According to r²SCAN, ordered Hf0.125Ti0.875Si (space group Pm) (-2.4% [100] uniaxial strain, lateral dimensions fixed) has a mean nearest-neighbour distance of 2.462 Å, a min. Si–1NN distance of 2.371 Å and a largest Si–ligand distance in the first coordination shell of 2.806 Å. According to PBE, ScSb (space group Fm-3m) (lattice parameters set to ScBi values) has a mean nearest-neighbour distance of 3.014 Å and an average Sb-site bond length (6 nearest neighbors) of 3.014 Å. According to PBE+D3(BJ), BiSb3SeTe5 (space group Cm) (biaxially strained by +2.4% in the (010) plane, cell otherwise fixed) has a mean nearest-neighbour distance of 2.994 Å, a min. Sb–1NN distance of 2.846 Å and a largest Sb–ligand distance in the first coordination shell of 3.256 Å. At the PBE level, Au2GeP2 (space group Cmcm) (on the lattice of Au2PbP2) shows a mean nearest-neighbour distance of 2.377 Å and an average Ge-site bond length (9 nearest neighbors) of 3.283 Å. At the PBE level, CsKClI (space group R3m) (+2.25% shear strain between [1-100] and [0001]) shows a mean nearest-neighbour distance of 3.404 Å, a min. K–1NN distance of 3.294 Å and a largest K–ligand distance in the first coordination shell of 3.576 Å. At the PBE+D3(BJ) level, WMoS2Te2 (space group P-6m2) ([11-20], [0001] shear strain component = +1.5%) shows a mean nearest-neighbour distance of 2.565 Å, a min. Te–1NN distance of 2.688 Å and a largest Te–ligand distance in the first coordination shell of 2.691 Å. According to PBEsol, a 2D form of InSbSe2Te (lattice parameters set to BiSbSe2Te values) has a mean nearest-neighbour distance of 2.818 Å, a thickness excluding van der Waals radii of 6.693 Å and an average In-site bond length (6 nearest neighbors) of 2.902 Å. According to PBEsol, ordered Sn0.4Si0.6 (space group Cm) (biaxially strained by +2% in the (001) plane, cell otherwise fixed) has a mean nearest-neighbour distance of 2.494 Å, a min. Sn–1NN distance of 2.600 Å and a largest Sn–ligand distance in the first coordination shell of 2.849 Å. According to PBEsol, Al6N5P (space group P3m1) (biaxially strained by +2% in the (0001) plane, cell otherwise fixed) has a mean nearest-neighbour distance of 1.947 Å, a min. Al–1NN distance of 1.916 Å and a largest Al–ligand distance in the first coordination shell of 1.963 Å. At the PBE level, a sheet of Zr2Se3S3 shows a mean nearest-neighbour distance of 2.453 Å, a thickness excluding van der Waals radii of 6.104 Å, a cell parameter a of 3.713 Å, a length of lattice vector b of 5.361 Å and an average Zr-site bond length (8 nearest neighbors) of 2.727 Å. According to PBEsol, NbMoRu2 (space group P4/mmm) (biaxially strained by +1.5% in the (100) plane, cell otherwise fixed) has a mean nearest-neighbour distance of 2.724 Å, a min. Ru–1NN distance of 2.690 Å and a largest Ru–ligand distance in the first coordination shell of 2.886 Å. According to PBE, a sheet of GeBiSbSe4 has a mean nearest-neighbour distance of 2.725 Å, a thickness excluding van der Waals radii of 10.35 Å, a cell parameter a of 4.087 Å, a length of lattice vector b of 7.178 Å and a d_avg (Se site to first-shell neighbours) of 2.940 Å. At the PBEsol level, Co3Fe (space group C2/m) (+2.4% biaxial strain in the (001) plane, other dimensions held) shows a mean nearest-neighbour distance of 2.464 Å, a min. Co–1NN distance of 2.449 Å and a largest Co–ligand distance in the first coordination shell of 2.545 Å. At the PBEsol level, a 2D form of PbMnCl2I2 (+4.8% equibiaxial in-plane strain) shows a mean nearest-neighbour distance of 2.767 Å, a thickness excluding van der Waals radii of 3.623 Å, a min. I–1NN distance of 2.849 Å and a largest I–ligand distance in the first coordination shell of 3.208 Å. According to PBEsol, ordered Zr0.25Hf0.75O2 (space group Cmmm) (lattice parameters set to ZrTi3O8 values) has a mean nearest-neighbour distance of 1.983 Å and an average Hf-site bond length (6 nearest neighbors) of 1.991 Å. At the PBEsol level, ordered Ta0.5Nb0.5P (space group Pmm2) (biaxially strained by -3% in the (001) plane, cell otherwise fixed) shows a mean nearest-neighbour distance of 2.465 Å, a min. P–1NN distance of 2.462 Å and a largest P–ligand distance in the first coordination shell of 2.471 Å. According to PBEsol, a sheet of Sn2GeMgO4 (+1.6% uniaxial strain along a shortest lattice vector, other dimensions held) has a mean nearest-neighbour distance of 2.026 Å, a thickness excluding van der Waals radii of 2.323 Å, a min. Ge–1NN distance of 2.001 Å and a largest Ge–ligand distance in the first coordination shell of 2.172 Å. According to PBEsol, fluorite-type CoSi2 (space group Fm-3m) (biaxially strained by -2.25% in the (110) plane, cell otherwise fixed) has a mean nearest-neighbour distance of 2.258 Å, a min. Co–1NN distance of 2.258 Å and a largest Co–ligand distance in the first coordination shell of 2.274 Å. According to PBE, Ga7Te10 (space group R32) (biaxially strained by +2% in the (0001) plane, cell otherwise fixed) has a mean nearest-neighbour distance of 2.641 Å, a min. Te–1NN distance of 2.586 Å and a largest Te–ligand distance in the first coordination shell of 2.736 Å. According to PBE, FeCoB2 (space group Pmn21) (+2.4% shear strain between [001] and [100]) has a mean nearest-neighbour distance of 1.950 Å, a min. Co–1NN distance of 2.084 Å and a largest Co–ligand distance in the first coordination shell of 2.136 Å. At the r²SCAN level, La2IrIn8 (space group P4/mmm) (biaxially strained by +3.6% in the (001) plane, cell otherwise fixed) shows a mean nearest-neighbour distance of 3.149 Å, a min. La–1NN distance of 3.365 Å and a largest La–ligand distance in the first coordination shell of 3.759 Å. At the PBE level, ZrNb2N3 (space group Immm) (on the lattice of TaNb2N3) shows a mean nearest-neighbour distance of 2.187 Å and an average Zr-site bond length (6 nearest neighbors) of 2.205 Å. According to r²SCAN, YSc4N5 (space group Immm) ([100], [010] shear strain component = +3%) has a mean nearest-neighbour distance of 2.256 Å, a min. N–1NN distance of 2.237 Å and a largest N–ligand distance in the first coordination shell of 2.374 Å. According to PBEsol, Ta2O5 (space group C2/m) (+1.6% [010] uniaxial strain, lateral dimensions fixed) has a mean nearest-neighbour distance of 1.884 Å, a min. O–1NN distance of 1.858 Å and a largest O–ligand distance in the first coordination shell of 2.072 Å. According to PBEsol, Fe2CoNi (space group P4mm) (+1.5% [100] uniaxial strain, lateral dimensions fixed) has a mean nearest-neighbour distance of 2.479 Å, a min. Fe–1NN distance of 2.470 Å and a largest Fe–ligand distance in the first coordination shell of 2.520 Å. At the PBEsol level, rutile WO2 (space group P42/mnm) (+1.6% biaxial strain in the (001) plane, other dimensions held) shows a mean nearest-neighbour distance of 1.999 Å, a min. O–1NN distance of 1.999 Å and a largest O–ligand distance in the first coordination shell of 2.062 Å. At the r2SCAN+D3(BJ) level, ZnGeN2 (space group P-6m2) (lattice parameters set to ZnSiN2 values) shows a mean nearest-neighbour distance of 1.799 Å and an average Ge-site bond length (3 nearest neighbors) of 1.799 Å. According to PBEsol, Ta2TiC2 (space group R-3m) (on the lattice of Ta2VC2) has a mean nearest-neighbour distance of 2.130 Å and an average Ti-site bond length (6 nearest neighbors) of 2.155 Å. According to PBE, BaPtGe (space group P2_13) (lattice parameters set to BaPtSi values) has a mean nearest-neighbour distance of 2.696 Å and an average Ge-site bond length (3 nearest neighbors) of 2.426 Å. According to PBE, ordered Ge2.5Si0.5N4 (space group Pm) (+2% [001] uniaxial strain, lateral dimensions fixed) has a mean nearest-neighbour distance of 1.830 Å, a min. Ge–1NN distance of 1.842 Å and a largest Ge–ligand distance in the first coordination shell of 1.907 Å. At the PBEsol level, Pt2NiAg2Cu7 (space group Pmmm) (biaxially strained by -3.6% in the (001) plane, cell otherwise fixed) shows a mean nearest-neighbour distance of 2.507 Å, a min. Cu–1NN distance of 2.490 Å and a largest Cu–ligand distance in the first coordination shell of 2.704 Å. At the r²SCAN level, ordered Mg0.5Cd0.5O (space group R-3m) (lattice parameters set to MgZnO2 values) shows a mean nearest-neighbour distance of 2.071 Å and an average Cd-site bond length (6 nearest neighbors) of 2.230 Å.